Formula; Symmetry; System; Method; Result; experiment
β-Ga2O3; No. 12; -; hybrid DFT (HSE06); computed minimum direct band gap 4.26 eV; smallest direct gap = 4.9 eV (β, ARPES)
Be2NiCo2B; No. 164; -; r²SCAN, harmonic; "upper edge divided by lower edge of the lowest-frequency gap in the r2SCAN phonon spectrum (set to 1 without a gap) 1.18; upper limit of the r2SCAN phonon spectrum 581 cm⁻¹; min ω_opt(Γ) (r2SCAN, < 0 if imaginary) 262 cm⁻¹; average vibrational frequency of Ni (r2SCAN) 247 cm⁻¹; one-dimensional root-mean-square displacement of nickel at 298 K from r2SCAN 0.056 Å; one-dimensional root-mean-square displacement of nickel at 0 K from r2SCAN 0.0363 Å"; -
IrRhBaAs2; No. 119; -; DFT (r2SCAN); formation energy from the elements -0.85 eV per atom; -
ordered Cs0.5Rb0.5ScO2; No. 6; -; DFT (r2SCAN); formation energy from the elements -2.84 eV per atom; -
Li2HfO3; C2/c; -; hybrid DFT (HSE06); formation energy from the elements -2.87 eV per atom; formation enthalpy = -3.0644 eV/atom (monoclinic, 298 K)
TaNCl2; Imm2; -; r²SCAN+rVV10; computed bandgap 0.11 eV; -
SeBr2; Fdd2; -; r²SCAN+rVV10; "Vzz(Br) 70.71 10²¹ V/m²; Br quadrupolar asymmetry parameter ηQ 0.37; pure quadrupole resonance frequency of Br-79 269.7 MHz; CQ(⁷⁹Br) 527.8 MHz"; -
ordered Hf0.5Zr0.5O2; No. 6; -; DFT (r2SCAN); mean atomic volume 11.3 Å³ per atom; -
GaBiO3; No. 8; -; r²SCAN, of the electrons alone; "refractive index n 2.252; optical anisotropy Δn 0.212"; -
GaAg2BSe4; No. 82; -; HSE06 with spin-orbit coupling; computed bandgap 1.93 eV; -
Ta2O5; No. 141; -; DFT (r2SCAN); "density ρ 7.60 g/cm^3; E_compound − E_competing phases -109 meV per atom; cohesive energy of the solid 7.39 eV per atom"; "Ta2O5 (phase not stated): cohesive energy = 7.16 eV per atom (atomization enthalpy at 298 K, from measured heats, thermochemical cycle); Ta2O5 (rhombic): density = 8.2 g/cm³"
AlInPt; No. 123; -; DFT (r2SCAN); "solar absorptivity of a planar surface 23 %; plasmonic quality factor −ε1/ε2 at 633 nm 2.63; reflectance (633 nm) 84 %; visible light transmittance of a film 10 nm thick 54 %; polarization-dependent reflectance difference (633 nm) 2 points; ratio of the second-largest to the largest principal plasma energy 1"; -
LaPbNaI3Br3; No. 143; -; DFT (PBE); net magnetization 0.00 μB/atom; -
Rb2PdP2; Cmcm; -; DD-r²SCANH with spin-orbit coupling; offset of the lowest direct gap above the band gap computed with DD-r²SCANH 0.18 eV; -
V3BN; Cmcm; -; DFT (r2SCAN); net magnetization 0.00 μB/atom; -
Pt2Mn; No. 71; -; DFT (PBE); formation energy from the elements -0.32 eV per atom; -
IrLuBC; No. 129; -; a learned potential, at 300 K with vibrations, on a structure that the potential relaxed and DFT didn't; V(300 K) from an ML potential including phonons 12.95 Å³ per atom; -
ZnSrF4; No. 36; -; DFT (r2SCAN); static dielectric constant ε0 10.9; -
In3Pd2; No. 164; -; DFT (r2SCAN); "density ρ 9.27 g/cm^3; E_compound − E_competing phases -38 meV per atom; cohesive energy of the solid 3.63 eV per atom; N(EF) 0.27 per eV per atom"; -
AlHgLi2; No. 123; wavelength: 350, thickness: 10; PBEsol, for the best-conducting or the mean polarisation; lowest plasmon excitation energy (polarization-averaged or polarized along the best-conducting direction) 10.22 eV; -
LiIrPtAl; F-43m; -; DFT (PBEsol); formation energy from the elements -0.76 eV per atom; -
Ta2Hg2O7; No. 227; -; DFT (r2SCAN); "electronic dielectric constant 6.19; lowest Γ-point optical vibrational wavenumber 43 cm⁻¹; max. Gamma-point phonon frequency (incl. LO/TO splitting) 904 cm⁻¹; mean polar phonon frequency 89 cm⁻¹"; -
ZrNI; No. 14; -; r²SCAN+rVV10; formation energy from the elements -1.67 eV per atom; -
CuLaLi2; No. 63; -; DFT (r2SCAN); "density ρ 4.08 g/cm^3; E_compound − E_competing phases 81 meV per atom; cohesive energy of the solid 2.75 eV per atom; N(EF) 0.54 per eV per atom"; -